{"compound": "dissociation of adsorbed H2O2 into adsorbed OOH and H on the Ir(111) surface precovered with 1.9 MeCp ligands per nm²", "system": "slab cell with a surface area of 1.61 nm²", "method": "harmonic transition-state theory on rev-vdW-DF2", "remark": "this method missed its lab check on clean surfaces' barriers; an adsorbed state may be short-lived", "log10 of the backward rate constant in s⁻¹ (300 °C, per site at unit coverages)": 7.5}
{"compound": "reaction Ni(EtCp)2* → Ni(EtCp)* + (EtCp)* on Ni/Si-terminated NiSi(111) precovered with 2.6 H per nm²", "system": "slab cell with a surface area of 1.54 nm²", "method": "harmonic transition-state theory on optB88-vdW//rev-vdW-DF2", "remark": "the same calculation in rev-vdW-DF2 missed its lab check on clean surfaces' barriers; any barrier to entering the layer is left out; DFT didn't follow the whole path; may be too fast, as any rise to the separated fragments isn't counted", "log10 of the reaction probability per collision from the gas (300 °C, if the layer doesn't block it)": -2.9}
{"compound": "chlorinated α-Al2O3(0001) carrying 5.1 terminal Cl and 5.1 μ-OH groups per nm²", "system": "reaction O-H* + BCl3 → O-BCl2* + HCl (first ligand exchange), A_cell = 1.37 nm²", "method": "transition-state theory on RPBE//r2SCAN+rVV10", "remark": "r2SCAN+rVV10 missed its lab check on barriers", "log10 of the rate of crossing the barrier in s⁻¹ (from the gas at 1 Torr, per free site, 100 °C)": -35.0, "log10 of the rate of crossing the barrier in s⁻¹ (from the gas at 1 Torr, per free site, 200 °C)": -26.9, "log10 of the rate of crossing the barrier in s⁻¹ (from the gas at 1 Torr, per free site, 300 °C)": -21.6, "log10 of the rate of crossing the barrier in s⁻¹ (from the gas at 1 Torr, per free site, 400 °C)": -17.9}
{"compound": "the aqueous cleavage of the Si-N bond of Si(OSi(OH)3)(OH)2-NHSiH3 (a cluster model of nitride with silica on it) by F⁻ with NH4⁺", "system": "3 further explicit waters, etchant at 1 mol/L, its parts already together, associative path", "method": "r2SCAN-D4/SMD//B3LYP-D4", "remark": "this method missed its lab check; in ωB97M-V/SMD it lies below a neighboring minimum, so is no barrier from that side", "Gibbs energy of the third transition state relative to the separated reactants (H transfer, 25 °C) [kJ/mol]": 6.7, "Gibbs energy of the fourth transition state relative to the separated reactants (Si-N breaks, 25 °C) [kJ/mol]": 14.5}
{"compound": "amorphous phase of In-Ga-Zn-O with 3:1:2 cation stoichiometry", "system": "O atom (bonded to 2 In and 1 Zn; 2.14 Å from the defect) at interstitial H (charge -1; as a hydroxyl; nearest metals Zn at 2.6 Å, In at 2.8 Å, Ga at 2.8 Å, In at 2.8 Å and Zn at 2.9 Å)", "method": "r²SCAN", "remark": "such values missed their lab check; a learned potential made the glass; it may ionize in a larger cell; metals trap two of the electrons, and in HSE06 such forms are almost never as stable as charge +1", "quadrupole coupling C_Q of ¹⁷O [MHz]": 4.40, "field-gradient asymmetry η": 0.78}
{"compound": "adsorbate-free Ge(001)-(2×1)", "system": "reaction InCl3(g) → InCl2* + Cl* (dissociative adsorption; the two halves go to neighbouring atoms of two dimers in one row) at whichever two nearby dimer atoms give the lowest path (bare Ge and bare Ge), in-plane supercell area 2.56 nm²", "method": "transition-state theory on RPBE//r2SCAN+rVV10", "remark": "r2SCAN+rVV10 missed its lab check on barriers; a lower path may exist; a state with two lone dangling bonds may have a lower, spin-polarized form; the saddle may be that of another motion", "log10 of the rate constant of crossing the barrier in s⁻¹ (from the adsorbed state, 300 °C)": 9.5, "log10 of the rate constant of crossing the barrier in s⁻¹ (from the adsorbed state, 400 °C)": 10.1, "log10 of the rate constant of crossing the barrier in s⁻¹ (from the adsorbed state, 500 °C)": 10.4}
{"compound": "bilayer of GaSe-type In2SSe (S-In-In-Se from the bottom) on InSe in AbbA BaaB stacking", "system": "stacking sequence read from the bottom up, capital letters denote anions, lattice-matched by strain", "method": "r2SCAN+rVV10", "remark": "not checked against measurements", "interlayer spacing between the facing atomic planes [Å]": 3.095, "electrostatic potential step (vacuum above minus below) [mV]": 113.4, "interlayer shear mode of rigid layers [cm-1]": 13.1, "interlayer breathing mode of rigid layers [cm-1]": 24.6, "electron transfer from the lower layer to the upper [×10¹² cm⁻²]": 1.32}
{"compound": "2H-AlN", "system": "Mg-for-Al substitution paired with H at an interstitial site, spin magnetic moments of 0 and 1 μB in charge states 0 and -1, respectively, metastable in charge state -1", "method": "DD-r2SCAN", "remark": "one charge is never the lowest (negative U); from an extrapolated curve; such values missed their lab check", "relaxation energy (charge -1, from the geometry of charge 0) [eV]": 1.99}
{"compound": "beta-N4Si3", "system": "Rh-for-Si substitution, charge 0, spin 1/2, about Cs symmetry, nucleus: Si with 4 N at 1.71 to 1.75 Å, 2.96 Å from the atom with the most spin, mean of 2 alike", "method": "HSE", "net spin on the atom (in its Voronoi cell) [electrons]": 0.003, "net s spin on the atom (in its PAW sphere) [electrons]": 0.001, "net p spin on the atom (in its PAW sphere) [electrons]": 0.001, "net d spin on the atom (in its PAW sphere) [electrons]": 0.001}
{"compound": "I41/amd TiO2 (anatase) as a freestanding (101) slab 6 cation layers thick", "system": "unterminated 2×1 slab cell, 39 Å², 1 Al replacing Ti with 1 H at interstitial sites, dopants in the middle of the slab", "method": "r2SCAN+rVV10", "remark": "not checked against measurements", "solution energy (taking up corundum and H2O and giving off rutile TiO2) [eV per Al]": 0.064, "magnitude of the change on doping in the vacuum-level step [eV]": 0.03}
{"compound": "SiH3Cl* on Si-terminated RhSi(011) (MnP prototype, b < a < c) at a preadsorbed Si coverage of 12.6 nm⁻²", "system": "slab cell with a surface area of 1.58 nm²", "method": "RPBE//rev-vdW-DF2", "remark": "the same calculation in rev-vdW-DF2 missed its lab check on clean surfaces; the search may have missed a lower arrangement of the layer", "adsorption energy (negative if bound) [eV]": 0.18}
{"compound": "Zn2SnO4 (P4122) with Hf at 3.12% of the Zn positions and a dopant density of 7.7×10^20 cm^-3", "system": "ordered array of neutral impurities, 6 nearest-neighbor O, pure host's r2SCAN lattice, spin-orbit coupling neglected", "method": "LAK on r2SCAN geometries", "remark": "the same calculation in HSE06 missed its lab check", "optical effective mass along c (undoped host with as many electrons in rigid bands) [m_e]": 0.460, "optical effective mass perpendicular to c (undoped host with as many electrons in rigid bands) [m_e]": 0.470}